At the HSE06 ΔSCF on r2SCAN+rVV10 geometries level, a surface Mg atom (bonded to 5 O, and to N of the adsorbate; 0.3 Å above the adsorbate-free surface's top heavy atom) beside the adsorbed product of the step SiMe3(NMe2) → SiMe3* + NMe2* on clean MgO(100) surface (coverage 0.71 × 10¹⁴ cm⁻²) (remark: its lab check passed, but had no case like this; its calibration, in a metal, may not carry over; the product may have lower forms) shows a core-level Mg 2p3/2 binding energy (from the vacuum level of the adsorbate-free surface, calibrated to one measured line) of 53.21 eV.